First-principles data

formula; symmetry; system; theory; remark; result
interstitial Ru in amorphous Si4O5N2; -; mean over the most stable site of each cell; DD-PBE0 on r2SCAN geometries; "not checked against measurements; a learned potential made the glass"; "(+/0) CTL above the VBM 3.77 eV; acceptor ionization energy (0/−) 4.89 eV"
clean Ge(001)-2×1, strained by −1.5% in its plane; -; reaction PH3(g) → PH2* + H* (dissociative adsorption) at the two atoms of one dimer (bare Ge and bare Ge), 2.48 nm² cell; rev-vdW-DF2//r2SCAN+rVV10; not checked against measurements; "ΔE_ads before reaction (negative if bound) -0.83 eV; energy of the product relative to the separated reactants -1.18 eV"
monoclinic ZrO2; P21/c; Cl on O's site, charge +2, spin 1/2, on the O site with 3 Zr at a mean 2.09 Å, about C1 symmetry, nucleus: Zr with 7 O at 2.05 to 2.31 Å, 2.15 Å from the atom with the most spin; DD-PBE0 on HSE06 geometries; this charge is never the stable one; "⁹¹Zr quadrupole coupling constant CQ -17.8 MHz; site spin magnetisation (Voronoi-cell integration) -0.012 electrons"
bare Ru(0001); -; p-toluidine adsorbed, 1.01 nm² cell; transition-state theory on optB88-vdW//r2SCAN+rVV10; not checked against measurements; "Arrhenius activation energy for molecular desorption (250 °C) 2.86 eV; log10 of the rate constant for non-dissociative desorption in s⁻¹ at 150 °C -14.1; log10 of the rate constant for non-dissociative desorption in s⁻¹ at 250 °C -7.6; log10 of the rate constant for non-dissociative desorption in s⁻¹ at 350 °C -3.2; log10 of the rate constant for non-dissociative desorption in s⁻¹ at 450 °C 0.0"
scandium-doped wurtzite AlN (16.7% of cation sites) with dopants filling consecutive basal planes in turn; -; fully relaxed Al40Sc8N48 supercell; HSE06; -; "unit-cell edge length a 3.170 Å; cell parameter c 5.051 Å"
surface reaction AlH3Cl* → AlH3* + Cl* on the Al-terminated γ-TiAl(110) surface; -; -; rev-vdW-DF2; the saddle has no imaginary mode on a rigid slab; "TS Al···Cl distance (bond cleavage) 2.64 Å; net adsorbate charge at the transition state from Bader analysis -1.66 e; ZPE correction to the forward barrier -0.03 eV"
W; Im-3m; free-standing 2.24 nm thick (110) film, 10 atomic layers, 300 K, current along [1-1-1]; PBEsol on rescaled r2SCAN geometries; not checked against measurements; "width-normalized ballistic conductance at ΔEF = -0.2 eV 28.2 G₀/nm; width-normalized ballistic conductance at ΔEF = -0.1 eV 28.7 G₀/nm; width-normalized ballistic conductance at ΔEF = +0.1 eV 33.3 G₀/nm; width-normalized ballistic conductance at ΔEF = +0.2 eV 35.6 G₀/nm"
aluminum nitride (AlN); -; Au substituting for Al (AuAl), in the q = -2 charge state; r2SCAN; rough, as an atom is too loosely held to be harmonic; "radial force constant of the shortest Au–N pair 4.5 eV/Å²; Au–N stretching force constant for the 2nd to 4th nearest N atoms 4.1 eV/Å²"